DFT results

Crystal & Symmetry & Case & Theory & Remark & Result \\
\hline
orthorhombic HfWV₂Si₄ & #25 & - & r2SCAN & - & density of states within about 0.2 eV of the Fermi energy 0.550 states/eV per atom; shear modulus (VRH average) 65.81 GPa; modulus of elasticity (Hill average) 175.1 GPa; polycrystalline Poisson's ratio ν (Hill average) 0.331; longitudinal sound velocity vl (polycrystalline) 5.633 km/s; isotropic aggregate VS 2.834 km/s \\
trigonal LuGeTeO₆ & #149 & at the lattice parameters of LaGeTeO₆ & WC & doubtful: the average over energy may be far from the value at the Fermi level itself, and can even change the other way & density of states within about 0.2 eV of the Fermi energy 0.508 states/eV per atom \\
ScHfAs & P4/nmm & - & WC & - & density of states within about 0.2 eV of the Fermi energy 0.831 states/eV per atom \\
rhombohedral Ti₅Al₂C₃ & #166 & +1% isotropic strain within the (112̄0) plane & HSE06 & - & density of states within about 0.2 eV of the Fermi energy 0.234 states/eV per atom \\
cubic Ru₃GaC & #221 & - & r2SCAN+rVV10 & - & density of states within about 0.2 eV of the Fermi energy 0.874 states/eV per atom \\
orthorhombic Nb₂Ga₃ & #63 & at the lattice parameters of Hf₂Ga₃ & PBEsol & - & density of states within about 0.2 eV of the Fermi energy 0.627 states/eV per atom \\
A15 Nb₃Si & - & uniaxial strain ε = +1.6% along [001] & HSE06 & - & density of states within about 0.2 eV of the Fermi energy 0.789 states/eV per atom \\
monoclinic ZrW₂NbC₄ & #12 & +2.4% biaxial strain parallel to (001), zero out-of-plane strain & r2SCAN & - & density of states within about 0.2 eV of the Fermi energy 0.274 states/eV per atom; mean in-plane stress (negative in compression) 17.16 GPa \\